Simulation summary

Compound & Space group & Case & Functional & Result \\
\hline
Ag$_6$Al$_2$Ta(001) surface & P4/nmm & - & the study of adsorption in HSE06+D4 (starting from r²SCAN's structures) & adsorption energy of O by HSE06+D4 1.38 eV \\
C$_4$Hg$_2$Sc$_2$Ta$_3$(0001) surface & P$\bar{3}$m1 & - & the study of adsorption in HSE06+D4 (starting from r²SCAN's structures) & adsorption energy of O by HSE06+D4 1.68 eV \\
C$_8$CuGe$_4$Se$_8$Ta$_{16}$(0001) surface & P6$_3$/mmc & - & the study of adsorption in HSE06+D4 (starting from r²SCAN's structures) & adsorption energy of O by HSE06+D4 2.83 eV \\
HgTe$_4$Zn$_3$(102) surface & I$\bar{4}$2m & - & the study of adsorption in HSE06+D4 (starting from r²SCAN+rVV10's structures) & adsorption energy of O by HSE06+D4 1.90 eV; adsorption energy of S by HSE06+D4 0.48 eV; adsorption energy of O less that of S by HSE06+D4 1.42 eV \\
Ta3V6Hg2B16 & R-3m & (0001) surface & the study of adsorption in HSE06+D4 (starting from r²SCAN's structures) & adsorption energy of O by HSE06+D4 2.42 eV \\